First-principles data

Q: What does r²SCAN give for Fe₈Nb₃Pt (R3m, No. 160)?
A: The net moment is 1.42 μB per atom.

Task: estimate the r²SCAN result for CaSc2Ag3 (P4/mmm).
Answer: nearest neighbours (Sc–Ag) 2.90 Å and nearest neighbours (Ca–Ag) 3.23 Å